Computed values

Compound	System	Functional	Result
CN/Rh(100) adsorption system	-	rev-vdW-DF2	Bader charge on the adsorbate (net) -0.66 e; change in work function due to adsorption of one adsorbate per 1.16 nm² 0.17 eV; highest unscaled harmonic adsorbate frequency ω_max 1428 1/cm
BH3 on Ru(0001) with 6.9 preadsorbed Cl atoms per nm²	1.02 nm² cell	rev-vdW-DF2	Bader charge on the adsorbate (net) -0.20 e; ΔWF on adsorption 0.07 eV; highest unscaled harmonic adsorbate frequency ω_max 2507 1/cm